Crystal  Space group  Case  Theory  Result
Ga$_{4}$AlAs$_{5}$  Cm, monoclinic  -  MACE-MPA-0 (machine-learned potential)  Debye temperature from elastic constants 307.4 K
ScAlN2  P3m1  (11-20) surface, 6.7 Å film  PBEsol  electron affinity χ 2.18 eV
CaMoO$_{4}$  -  slab cut parallel to the (001) plane, about 8 Å thick  HSE06@PBE  ionisation energy 8.62 eV
tellurobismuthite (Bi$_{2}$Te$_{3}$)  -  ultrathin sheet, 1 layer  r²SCAN+D3(BJ)  ΔH$_{f}$ -0.20 eV per atom